DFT results

[r²SCAN] Ga4ScAlN6 (No. 8), -1.2% axial strain in the [001] direction: maximum first-shell bond length around aluminum = 1.930 Å, average transverse strain = 0.353 %
[LDA] Ga5AlP5As (No. 8), -0.5% (001) biaxial strain: maximum first-shell bond length around aluminum = 2.475 Å, strain perpendicular to the (001) plane = 0.367 %
[PBEsol] GaAl2N3 (No. 8), +1.5% (010) biaxial strain: maximum first-shell bond length around aluminum = 1.928 Å, strain perpendicular to the (010) plane = -0.873 %
[PBEsol] Ga2AlSb3 (No. 44), -3% axial strain in the [100] direction: maximum first-shell bond length around aluminum = 2.669 Å, average transverse strain = 0.725 %
[PBEsol] Pt2CoNi2Al5 (No. 12), +0.8% axial strain in the [010] direction: maximum first-shell bond length around aluminum = 3.089 Å, average transverse strain = -0.291 %
[PBEsol] Ba3AlAs3 (No. 64), +4.5% (001) biaxial strain: maximum first-shell bond length around aluminum = 2.548 Å, strain perpendicular to the (001) plane = -2.220 %
[PBE] InGa3Al2P6 (No. 8), +1.6% (100) biaxial strain: maximum first-shell bond length around aluminum = 2.437 Å, strain perpendicular to the (100) plane = -0.734 %
[PBEsol] Ga2Al2P3As (No. 6), +3.6% (100) biaxial strain: maximum first-shell bond length around aluminum = 2.443 Å, strain perpendicular to the (100) plane = -1.712 %
[PBE] Ga3AlN4 (No. 8), +2% (100) biaxial strain: maximum first-shell bond length around aluminum = 1.946 Å, strain perpendicular to the (100) plane = -0.907 %
[PBE] Sr3Hf3Al16 (C2/m), -3% biaxial strain in the (001) plane: maximum first-shell bond length around aluminum = 3.360 Å, strain perpendicular to the (001) plane = 4.419 %
[PBEsol] InAlO3 (No. 8), +1.6% (010) biaxial strain: maximum first-shell bond length around aluminum = 2.046 Å, strain perpendicular to the (010) plane = -0.755 %
[PBE] beta-GaAlO3, +1.2% (010) biaxial strain: maximum first-shell bond length around aluminum = 1.830 Å, strain perpendicular to the (010) plane = -0.608 %
[r²SCAN+D3(BJ)] Al8Te2Se3S3 (No. 8), -0.75% (100) biaxial strain: maximum first-shell bond length around aluminum = 2.615 Å, strain perpendicular to the (100) plane = 0.506 %
[PBE] ScInCd2Al2O8 (No. 6), under an applied pressure of 3 GPa: maximum first-shell bond length around aluminum = 1.930 Å, volume strain ε_V = -1.927 %
[LDA] Al2NAs (No. 31): maximum first-shell bond length around aluminum = 1.972 Å
[PBE] θ-Al2O3 (No. 12), +1% (001) biaxial strain: maximum first-shell bond length around aluminum = 2.035 Å, strain perpendicular to the (001) plane = -0.464 %
[PBEsol] Ga3AlSbPAs2 (No. 6), -1.5% (001) biaxial strain: maximum first-shell bond length around aluminum = 2.481 Å, strain perpendicular to the (001) plane = 0.921 %
[PBE] CuAlAsBr (No. 24), -1.6% (001) biaxial strain: maximum first-shell bond length around aluminum = 2.529 Å, strain perpendicular to the (001) plane = 1.246 %
[PBEsol] TiTaAl4 (No. 74): maximum first-shell bond length around aluminum = 2.927 Å
[PBEsol] In4AlN5 (No. 12), +1% (001) biaxial strain: maximum first-shell bond length around aluminum = 2.177 Å, strain perpendicular to the (001) plane = -0.740 %
[PBEsol] Al7N2P3As2 (No. 8), under an applied pressure of 3 GPa: maximum first-shell bond length around aluminum = 2.389 Å, volume strain ε_V = -2.886 %
[PBEsol] GaAl3N4 (No. 8), -1.2% (001) biaxial strain: maximum first-shell bond length around aluminum = 1.900 Å, strain perpendicular to the (001) plane = 0.851 %
[PBEsol] In2GaAlN4 (Cm), -0.75% uniaxial strain along [100]: maximum first-shell bond length around aluminum = 1.978 Å, average transverse strain = 0.194 %
[PBE] Ga5AlN3Sb3 (No. 6), +2% (010) biaxial strain: maximum first-shell bond length around aluminum = 1.975 Å